DFT results

Task: estimate the TPSS result for delta-molybdenum mononitride (space group P6_3mc, No. 186) (biaxially strained by +2% in the (0001) plane).
Answer: density of states within about 0.4 eV of the Fermi energy 0.379 states/eV per atom

Q: What does PBE+D3(BJ) give for Al2GaInSb4 (space group P-4m2, No. 115) (+1% axial strain in the [110] direction) (remark: doubtful: the gap is so narrow that the bands may be inverted)?
A: The hole eff. mass (directional harmonic avg.) is 0.053 m_e.

Task: estimate the AM05 result for lutetium tantalate (LuTaO4) (space group P-4m2, No. 115).
Answer: hole eff. mass (directional harmonic avg.) 1.414 m_e

Task: estimate the PBE result for Ag2InSn (space group P-6m2, No. 187).
Answer: density of states within about 0.2 eV of the Fermi energy 0.398 states/eV per atom

Q: What does GFN1-xTB (tight binding) give for zinc-blende AlP (space group F-43m) (+1% biaxial strain in the (110) plane)?
A: The average volume per atom is 22 Å³ per atom.

Task: estimate the PBE result for lanthanum scandate (LaScO3) (space group P3m1, No. 156) (with the lattice vectors of LaYO3).
Answer: mean nearest-neighbour (NN) spacing 2.208 Å and average distance from the Sc site to its 4 nearest neighbors 2.142 Å

Task: estimate the r2SCAN result for cubic perovskite potassium nickel trifluoride (biaxially strained by +1.5% in the (001) plane) (remark: not the ground state).
Answer: largest atomic spin magnetic moment 1.802 μ_B, E_strain 2.742 meV atom⁻¹ and avg. in-plane stress (+ = tension) 2.633 GPa
In experiments on unstrained KNiF3 (perovskite, Pm-3m), the ordered moment is 1.9 μB (for Ni, neutron diffraction).

Task: estimate the HSE06@PBE result for CuAu-ordered AlAs2Ga (space group P-4m2, No. 115).
Answer: calculated VBM–CBM gap 1.6 eV

Task: estimate the PBE+D3(BJ) result for WNb3S7Se (space group P3m1) (at 1.5 GPa).
Answer: average volume per atom 18 Å³ per atom

Task: estimate the MACE-MPA-0+D3(BJ) (machine-learned potential) result for SnGeSi2O8 (space group P3) (at 8 GPa).
Answer: average volume per atom 16 Å³ per atom

Q: What does PBE0@PBE give for silica (SiO2) (space group Ima2, No. 46)?
A: The calculated VBM–CBM gap is 8.2 eV.
Measurements on SiO2 (amorphous, fused silica) find a band gap of 9.0 eV (298 K).

Q: What does PBEsol give for Ge3N8SiSn2 (space group Cm, No. 8)?
A: The average volume per atom is 11 Å³ per atom.